We ran r2SCAN+rVV10 on Fm-3m Co2FeAl(110) on Pnma LaGaO3(001), fit 2 (remark: this method failed a lab check: work of separation) and found that its work of separation W_sep is 1.59 J m-2.
We ran r2SCAN+rVV10 on cubic ZrN(100) grown on hexagonal Re(10-10), fit 2 and found that its work of separation W_sep is 3.17 J m-2, its shortest distance across the interface is 2.17 Å and its work function of ZrN minus that of Re is -2.68 eV.
When cubic HfRu(110) grown on cubic C(110), fit 3 is calculated with r2SCAN+rVV10 (remark: this method failed a lab check: work of separation), the work of separation W_sep is 5.17 J m-2.
We ran r2SCAN+rVV10 on cubic BP(110) grown on pyrochlore La2Zr2O7(110) and found that its work of separation W_sep is 0.707 J m-2, its shortest distance across the interface is 1.42 Å and its interfacial dipole energy is 1.64 eV.
We ran r2SCAN+rVV10 on TaN(10-11) (P-62m) grown on orthorhombic PbZrO3(011) (remark: this method failed a lab check: work of separation) and found that its work of separation W_sep is 2.05 J m-2.
When rhombohedral CdCl2(0001) grown on rhombohedral Bi2GeTe4(0001) is calculated with r2SCAN+rVV10, the work of separation W_sep is 0.185 J m-2, the shortest distance across the interface is 3.64 Å and the interfacial dipole energy is -0.0102 eV.
We ran r2SCAN+rVV10 on orthorhombic SrZrO3(001) grown on cubic GaAs(110) and found that its work of separation W_sep is 1.25 J m-2, its shortest distance across the interface is 1.92 Å and its interfacial dipole energy is -1.36 eV.
When cubic SrF2(111) grown on trigonal SrZn2P2(0001) is calculated with r2SCAN+rVV10, the work of separation W_sep is 0.899 J m-2, the shortest distance across the interface is 2.13 Å and the interfacial dipole energy is -1.37 eV.
When tetragonal Cu2WS4(001) grown on α-SrBr2(001) is calculated with r2SCAN+rVV10, the work of separation W_sep is 0.226 J m-2, the shortest distance across the interface is 3.22 Å and the interfacial dipole energy is -0.258 eV.
We ran r2SCAN+rVV10 on oP10-CrB4(101) grown on cubic ZnS(100) (remark: this method failed a lab check: work of separation) and found that its work of separation W_sep is 1.45 J m-2.
When Fm-3m KF(100) on P2/c YTaO4(001) is calculated with r2SCAN+rVV10, the work of separation W_sep is 0.852 J m-2, the shortest distance across the interface is 2.24 Å and the interfacial dipole energy is -2.82 eV.
We ran r2SCAN+rVV10 on 1T-PdTe2(0001) grown on orthorhombic MoO3(100) (remark: this method failed a lab check: work of separation) and found that its work of separation W_sep is 0.369 J m-2.
When tetragonal MnF2(110) grown on wurtz-stannite AgCd2GaS4(100) is calculated with r2SCAN+rVV10, the work of separation W_sep is 0.678 J m-2, the shortest distance across the interface is 2.30 Å and the interfacial dipole energy is 0.273 eV.
We ran r2SCAN+rVV10 on the interface between Ni(001) and NbN(110) (rock salt type) and found that its work of separation W_sep is 3.60 J m-2, its work of adhesion (capped at twice the metal surface energy) is 3.60 J m-2, its contact angle (CA) is 76.5 degrees and its equilibrium interfacial distance d0 is 1.96 Å.
We ran r2SCAN+rVV10 on tetragonal MoO2(001) grown on tetragonal HfO2(001) (remark: this method failed a lab check: work of separation) and found that its work of separation W_sep is 2.98 J m-2.
When the interface between Ni(111) and TaN-terminated TaN(11−21) (ε-TaN structure) is calculated with r2SCAN+rVV10, the work of separation W_sep is 3.38 J m-2, the work of adhesion (capped at twice the metal surface energy) is 3.38 J m-2, the contact angle (CA) is 68.3 degrees and the equilibrium interfacial distance d0 is 1.93 Å.
We ran r2SCAN+rVV10 on rhombohedral CaSnF6(01-12) grown on hexagonal InGaO3(0001) and found that its work of separation W_sep is 0.660 J m-2, its shortest distance across the interface is 2.01 Å and its interfacial dipole energy is -1.04 eV.
When α-W(110) grown on monoclinic Ni3Sn4(100) is calculated with r2SCAN+rVV10, the work of separation W_sep is 3.52 J m-2, the shortest distance across the interface is 2.41 Å and the work function of W minus that of Ni3Sn4 is 0.499 eV.
When cubic BAs(110) grown on β-BeO2H2(001) is calculated with r2SCAN+rVV10, the work of separation W_sep is 1.03 J m-2, the shortest distance across the interface is 1.52 Å and the interfacial dipole energy is 1.77 eV.
We ran r2SCAN+rVV10 on λ-LaBO3(101) grown on cubic BeS(110) and found that its work of separation W_sep is 0.867 J m-2, its shortest distance across the interface is 1.58 Å and its interfacial dipole energy is -1.21 eV.
When tetragonal TiSb2(112) grown on trigonal SrZn2As2(0001) is calculated with r2SCAN+rVV10 (remark: this method failed a lab check: work of separation), the work of separation W_sep is 0.892 J m-2.
We ran r2SCAN+rVV10 on tetragonal BaWO4(001) grown on tetragonal InGaAs2(001) [zincblende (100)] and found that its work of separation W_sep is 0.722 J m-2, its shortest distance across the interface is 2.11 Å and its interfacial dipole energy is -1.22 eV.
We ran r2SCAN+rVV10 on hexagonal Hf(10-10) grown on orthorhombic NiSi(001), fit 3 and found that its work of separation W_sep is 5.68 J m-2, its shortest distance across the interface is 2.67 Å and its work function of Hf minus that of NiSi is -0.515 eV.
When hexagonal Ti(10-10) grown on rock-salt SrPo(100) is calculated with r2SCAN+rVV10 (remark: this method failed a lab check: work of separation), the work of separation W_sep is 1.47 J m-2.